Calculated properties

HSE06 run on ordered Mg₀.₅Zn₁.₅LaIn₂ (No. 21), Cd incorporated on the In sublattice (Cd_In) (site 2 of 3), 1 of 12 replaced finished: density of states within about 0.4 eV of the Fermi energy = 0.301 states/eV per atom
PBEsol run on Ca-Cu compound Ca₃Cu₄ (No. 148), Ag incorporated on the Cu sublattice (Ag_Cu) (site 1 of 3), 1 of 16 replaced finished: density of states within about 0.4 eV of the Fermi energy = 0.471 states/eV per atom
r²SCAN+SOC run on Mg-Zr-In compound MgZr₂In (No. 123) finished: density of states within about 0.4 eV of the Fermi energy = 0.779 states/eV per atom
r2SCAN run on zirconium gallium antimonide Zr₅Ga₂Sb (No. 69) finished: density of states within about 0.4 eV of the Fermi energy = 1.057 states/eV per atom
r2SCAN run on Ta-Mn-Ru-Ga compound TaMnRuGa (No. 216), neutral Mn on the Ru site (Mn_Ru), 32 atoms/cell finished: density of states within about 0.4 eV of the Fermi energy = 0.528 states/eV per atom, spin polarization near the Fermi level = -76.61 %, net spin magnetisation per cell = 8.899 μ_B, largest atomic spin magnetic moment = 3.165 μ_B
HISS run on Ti-Nb-Zn compound TiNbZn₄ (No. 216), neutral Ti on the Zn site (Ti_Zn), 24 atoms/cell finished: density of states within about 0.4 eV of the Fermi energy = 0.670 states/eV per atom
r²SCAN+SOC run on MoPAs (No. 12), Se incorporated on the P sublattice (Se_P), 1 of 12 replaced finished: density of states within about 0.4 eV of the Fermi energy = 0.306 states/eV per atom
HSE06 run on Ba-Au-In-Ga compound Ba₂Au₃InGa₄ (No. 115), neutral Ga on the Au site (Ga_Au) (5-fold site), 30 atoms/cell finished: density of states within about 0.4 eV of the Fermi energy = 0.396 states/eV per atom
r²SCAN+D3(BJ) run on TaMoS₃Te (No. 6), neutral S vacancy defect (Vac_S) (site 6 of 6), 24 atoms/cell finished: density of states within about 0.4 eV of the Fermi energy = 0.314 states/eV per atom
BEEF-vdW run on niobium tin selenide Nb₆SnSe₈ (No. 147), Cl incorporated on the Se sublattice (Cl_Se) (6-fold site), 1 of 16 replaced (remark: doubtful: the average over energy may be far from the value at the Fermi level itself, and can even change the other way) finished: density of states within about 0.4 eV of the Fermi energy = 0.343 states/eV per atom
HSE03 run on plutonium osmium boride PuOsB₄ (No. 65), Ru incorporated on the Os sublattice (Ru_Os), 1 of 4 replaced (remark: not the ground state) finished: density of states within about 0.4 eV of the Fermi energy = 0.149 states/eV per atom, spin polarization near the Fermi level = 27.29 %, net spin magnetisation per cell = 20.01 μ_B, largest atomic spin magnetic moment = 4.411 μ_B
r2SCAN run on Zr4MoIn3 (P4/mmm), neutral Mo interstitial, 32-atom cell finished: density of states within about 0.4 eV of the Fermi energy = 0.561 states/eV per atom
HSE06 run on FeSi2 (P4/mmm) finished: density of states within about 0.4 eV of the Fermi energy = 0.274 states/eV per atom
AM05 run on Hf₂SiAsTe₂, 2D form (remark: doubtful) finished: density of states within about 0.4 eV of the Fermi energy = 0.252 states/eV per atom
HSE06 run on cobalt nickel platinum selenide CoNi₃Pt₄Se₁₆ (No. 1) finished: density of states within about 0.4 eV of the Fermi energy = 0.168 states/eV per atom
MS1 run on hafnium silicide Hf₃Si (No. 223), Ge incorporated on the Si sublattice (Ge_Si), 12.5% Ge-doped finished: density of states within about 0.4 eV of the Fermi energy = 1.040 states/eV per atom